Q: What does r2SCAN+SOC give for a neutral indium self-interstitial in ZrPdIn2 (space group P4/mmm, no. 123) (simulation box of 32 atoms)?
A: The density of states within about 0.4 eV of the Fermi level is 0.419 states/eV per atom.